First-principles data

Q: What does r2SCAN meta-GGA give for Y2RuSn2 [C2/m]?
A: The nearest-neighbour bond length d(Ru–Sn) is 2.63 angstrom and the nearest-neighbour bond length d(Y–Ru) is 3.06 angstrom.